DFT results

With GGA-PBEsol, we obtain for Ti4Bi2Sb5As (Amm2, no. 38) (+2.4% isotropic strain within the (010) plane) an atomic volume of 22 Å³ per atom.